Formula & System & Functional & Remark & Isotropic hf interaction constant a of ⁶⁹Ga [MHz] & Axial hyperfine coupling constant b of ⁶⁹Ga (with A∥ = a + 2b) [MHz] \\
\hline
α-gallium(III) nitride & vacancy–manganese complex (V(N)–Mn(Ga)), charge 0, spin 5/2, about Cs symmetry, nucleus: Ga with 4 N at 1.92 to 1.96 Å, 3.29 Å from the atom with the most spin, mean of 2 alike & DD-PBE0 on HSE06 geometries & the isotropic part lacks core polarization & 10.4 & 0.66 \\